Computed values

## HNiOCl (space group R3m), (010) face, slab thickness = 6.5 Å
hybrid DFT (HSE06) results
remark: doubtful: it includes the strain energy of another functional's geometry
surface energy σ: 0.36 J m-2

## V3AsN (space group Cmcm), (110) surface, 11.7 Å film
DFT-PBEsol results
remark: doubtful: the cells may differ in a second way, such as a distortion that only some of them made, so their differences needn't come from the stated change
surface energy σ: 2.09 J m-2

## In4GaTe3Se2 (space group R-3m), (11-20) surface, 8.4 Å film
DFT (r2SCAN) results
surface energy σ: 0.21 J m-2

## Rb₄NiO₄ (space group C2/m), (010) face, slab thickness = 6.3 Å
vdW-DF results
remark: doubtful: it includes the strain energy of another functional's geometry
surface energy σ: 0.53 J m-2

## SrAu2Zn2 (space group I4/mmm), (100) surface, 8.4 Å film
hybrid DFT (HSE06) results
remark: doubtful: it includes the strain energy of another functional's geometry
surface energy σ: 0.81 J m-2

## Y2ScIn2 (space group P4/mbm), (100) surface, 3.9 Å film
r²SCAN+D3(BJ) results
surface energy σ: 1.54 J m-2

## Zr4CoAg (space group P4/mcc), (101) surface, 8.3 Å film
DFT (r2SCAN) results
surface energy σ: 1.67 J m-2

## MgPb₂SSe₂ (space group Imm2), (010) face, slab thickness = 8.8 Å
DFT (r2SCAN) results
surface energy σ: 0.28 J m-2

## TaSnSe₂ (space group P6̄m2), (112̄0) face, slab thickness = 8.5 Å
r²SCAN+SOC results
surface energy σ: 0.83 J m-2

## ZrIrPdAl (space group F4̄3m), (110) face, slab thickness = 4.5 Å
DFT-PBEsol results
surface energy σ: 1.65 J m-2

## Fe₂Co₅Si (space group Pbam), (100) face, slab thickness = 4.8 Å
DFT-PBEsol results
surface energy σ: 2.83 J m-2

## Sc₆NiZn₅ (space group Cmmm), (010) face, slab thickness = 6.9 Å
PET-OMat-S (machine-learned potential) results
surface energy σ: 1.23 J m-2

## Pd₂NiTe₆ (space group C2/m), (010) face, slab thickness = 6.0 Å
DFT-PBEsol results
surface energy σ: 0.62 J m-2

## RuRh₃ (space group I4/mmm), (100) face, slab thickness = 5.7 Å
PET-OMat-S (machine-learned potential) results
surface energy σ: 2.63 J m-2

## La2WN4 (space group Fddd), (010) surface, 10.6 Å film
r²SCAN+SOC results
remark: doubtful: it includes the strain energy of another functional's geometry
surface energy σ: 1.35 J m-2

## ordered Ga₀.₅Al₀.₅N (space group Pna2₁), (010) face, slab thickness = 15.7 Å
DFT-PBEsol results
surface energy σ: 2.15 J m-2

## AcHO₂ (space group P2₁/m), (100) face, slab thickness = 13.0 Å
DFT (LDA) results
remark: doubtful: it includes the strain energy of another functional's geometry
surface energy σ: 0.63 J m-2

## Li₄BaAs₂ (space group R3̄m), (112̄0) face, slab thickness = 11.1 Å
DFT-PBEsol results
surface energy σ: 0.78 J m-2

## TaWMo₂ (space group Immm), (010) face, slab thickness = 6.7 Å
hybrid DFT (HSE06) results
remark: doubtful: it includes the strain energy of another functional's geometry
surface energy σ: 3.44 J m-2

## Hg₃STe₂ (space group Cmc2₁), (100) face, slab thickness = 20.0 Å
vdW-DF-cx results
remark: doubtful: it includes the strain energy of another functional's geometry
surface energy σ: 0.23 J m-2

## Pt₃Pd (space group P6₃/mmc), (0001) face, slab thickness = 9.3 Å
DFT-PBEsol results
surface energy σ: 1.61 J m-2

## Tl₂HgBr₄ (space group C2/m), (110) face, slab thickness = 8.4 Å
hybrid DFT (HSE06) results
surface energy σ: 0.05 J m-2

## InGa₄NAs₄ (space group Cm), (010) face, slab thickness = 5.9 Å
DFT-PBEsol results
surface energy σ: 0.61 J m-2

## GaAlAsSb (space group Pmm2), (100) surface, 10.5 Å film
DFT (r2SCAN) results
surface energy σ: 0.66 J m-2

## Nb₃Ru (space group Immm), (100) face, slab thickness = 9.6 Å
optB88-vdW results
remark: doubtful: it includes the strain energy of another functional's geometry
surface energy σ: 2.82 J m-2

## Y2Pt4InGa (space group P-3m1), (10-10) surface, 7.7 Å film
r²SCAN+D3(BJ) results
surface energy σ: 2.02 J m-2

## ScNbO4 (space group C2/m), (100) surface, 12.3 Å film
HSE12s results
remark: doubtful: it includes the strain energy of another functional's geometry
surface energy σ: 1.12 J m-2

## CdZrF6 (space group Fm-3m), (001) surface, 4.2 Å film
MACE-MPA-0+D3(BJ) (machine-learned potential) results
surface energy σ: 0.46 J m-2

## SrAl₂H₂ (space group P3̄m1), (112̄0) face, slab thickness = 13.5 Å
DFT-PBEsol results
surface energy σ: 1.17 J m-2

## In₂SbSe (space group P4/mmm), (110) face, slab thickness = 11.9 Å
DFT (r2SCAN) results
surface energy σ: 0.27 J m-2

## Zr3SiO (space group Cmcm), (100) surface, 7.0 Å film
CHGNet 0.3.0 (machine-learned potential) results
surface energy σ: 1.07 J m-2

## AuBi (space group P6₃/mmc), (101̄0) face, slab thickness = 11.9 Å
DFT-PBEsol results
surface energy σ: 0.55 J m-2